First-principles data

Formula; Space group; observed; Functional; Remark; Calculated band gap [eV]
Hg6GeTe4S4; F-43m; -; r²SCAN+rVV10; -; 0.00
tetragonal thulium oxyiodide; P4/nmm, tetragonal; -; HSE06; 4f levels left out; 4.27
Y2GeI2; R-3m; -; r²SCAN+D4; -; 0.42
rhombohedral GaAlS2; R3m, rhombohedral; -; DD-RSH-CAM with spin-orbit coupling; -; 2.55
monoclinic RbGaTe2; C2/c, monoclinic; -; DD-RSH-CAM with spin-orbit coupling; -; 2.51
hexagonal V3GaB8; P-6m2, hexagonal; -; r²SCAN; -; 0.00
rhombohedral CdMn5Al4As4Se6; R3m, rhombohedral; -; HSE06; -; 0.92
triclinic CsCN3; P-1, triclinic; -; HSEsol; -; 4.98
Ba3InP3; Pnma; -; HSE06; -; 1.23
hexagonal NaPt2Cd3; P6/mmm, hexagonal; -; r²SCAN; -; 0.00
hexagonal Al3NbO6; P6_3/mmc, hexagonal; -; HSE06; -; 2.46
triclinic Bi2Sb2C3H6Te5Cl2; P1, triclinic; -; HSE06; -; 0.91
cubic Ge3P4; P-43m, cubic; -; HSE06; -; 0.78
rhombohedral LiVMoO6; R3, rhombohedral; -; r²SCAN+rVV10; -; 2.79
tetragonal CuBe2AlTe4; I-4, tetragonal; -; HSE06; -; 2.40
In2BiSe; I41/amd; -; r²SCAN+rVV10; -; 0.00
orthorhombic MgZnGe2As4; P222_1, orthorhombic; -; HSE06; -; 1.18
ZnMoO4; I-4; ZnMoO4 (wolframite, P2/c): band gap 3.22 eV; DD-r²SCANH with spin-orbit coupling; -; 8.64
cubic Si7C8P; F-43m, cubic; -; r²SCAN; -; 0.00
trigonal KYMg4Se6; P-3m1, trigonal; -; HSE06; -; 3.04
tetragonal Sr2CuO2F2; I4/mmm, tetragonal; -; r²SCAN+U; -; 0.72
rhombohedral ZrNb6In; R-3m, rhombohedral; -; r²SCAN+rVV10; -; 0.00
β-germanium diselenide; -; band gap 2.5 eV (crystalline); HSE06+D3; -; 2.42
trigonal Y2CF2; P-3m1, trigonal; -; HSE06; -; 1.95